YSc$_2$AlN$_4$ (I4/mmm, #139); PET-MAD-S 1.6 (machine-learned potential); bulk modulus 187 GPa